We ran r²SCAN on AlGaSb2O8 (space group P2) (remark: without LO-TO splitting) and found that its maximum zone-center phonon frequency (no LO-TO splitting) is 794 cm-1. When KLiCu2Br4 (space group I222) (+1% axial strain in the [010] direction) is calculated with HSE06 (remark: without LO-TO splitting), the maximum zone-center phonon frequency (no LO-TO splitting) is 299 cm-1. When Ti4SiO (space group P2/m) is calculated with GGA-PBEsol (remark: without LO-TO splitting), the maximum zone-center phonon frequency (no LO-TO splitting) is 637 cm-1. When FeCo2Sb (space group I4/mmm) is calculated with GGA-PBEsol (remark: without LO-TO splitting), the maximum zone-center phonon frequency (no LO-TO splitting) is 240 cm-1. When TiMo2S5Se (space group P3m1) is calculated with rVV10 (remark: without LO-TO splitting), the maximum zone-center phonon frequency (no LO-TO splitting) is 428 cm-1. We ran PET-OMAD-S (machine-learned potential) on AgLu2AsSe2 (space group I-4m2) (remark: without LO-TO splitting) and found that its maximum zone-center phonon frequency (no LO-TO splitting) is 193 cm-1. When Sr2AlAsO6 (space group Fm-3m) (+1% axial strain in the [111] direction) is calculated with GGA-PBEsol (remark: without LO-TO splitting), the maximum zone-center phonon frequency (no LO-TO splitting) is 781 cm-1. We ran r²SCAN on KAgF2 (space group R-3m) (remark: without LO-TO splitting) and found that its maximum zone-center phonon frequency (no LO-TO splitting) is 473 cm-1.